First-principles data

* ZnCd6S7 (R3), neutral S vacancy (site 3 of 3), 28-atom host supercell: DFT (PBEsol) average outward breathing displacement of the defect's nearest neighbours -0.249 angstrom, maximum displacement of a host atom from its unrelaxed position 0.560 angstrom
* Al2Ru4NbTi (R-3m), neutral Al vacancy, 32-atom host supercell: DFT (r2SCAN) average outward breathing displacement of the defect's nearest neighbours 0.010 angstrom, maximum displacement of a host atom from its unrelaxed position 0.037 angstrom
* CoC2N2S2 (C2/m), neutral C-on-S antisite, 28-atom host supercell: rVV10 average outward breathing displacement of the defect's nearest neighbours -0.152 angstrom, maximum displacement of a host atom from its unrelaxed position 0.396 angstrom
* CdTe (P3m1), neutral Cd-on-Te antisite, 36-atom cell: DFT (PBEsol) average outward breathing displacement of the defect's nearest neighbours 0.037 angstrom, maximum displacement of a host atom from its unrelaxed position 0.173 angstrom
* r-BN (R3m), neutral N vacancy, 32-atom host supercell: rev-vdW-DF2 average outward breathing displacement of the defect's nearest neighbours -0.099 angstrom, maximum displacement of a host atom from its unrelaxed position 0.099 angstrom
* NiCo3Si8 (Pm-3m), neutral Si vacancy, 24-atom host supercell: DFT (LDA) average outward breathing displacement of the defect's nearest neighbours 0.009 angstrom, maximum displacement of a host atom from its unrelaxed position 0.017 angstrom
* Ga3Al3P5As (P1), neutral Al vacancy (next to 1 As and 3 P), 24-atom cell: DFT (PBE) average outward breathing displacement of the defect's nearest neighbours -0.039 angstrom, maximum displacement of a host atom from its unrelaxed position 0.257 angstrom
* ScBi2SbTe6 (Cm), neutral Bi-on-Te antisite (site 1 of 6), 30-atom cell: PBE+D3(BJ) average outward breathing displacement of the defect's nearest neighbours -0.079 angstrom, maximum displacement of a host atom from its unrelaxed position 0.088 angstrom